First-principles data

ωB97X-D3(BJ) run on product complex for the gas-phase ligand-exchange reaction RuH(O)F3 + BH3 → RuH2(O)F2 + BH2F, multiplicity = 1 finished: Ru-F distance (bond that the reaction breaks) = 2.23 Å, Ru-F Mayer bond order (bond that the reaction breaks) = 0.29, B-H distance (bond that the reaction breaks) = 2.82 Å, B-H Mayer bond order (bond that the reaction breaks) = 0.00, Ru-H distance (bond that the reaction forms) = 1.56 Å, Ru-H Mayer bond order (bond that the reaction forms) = 0.90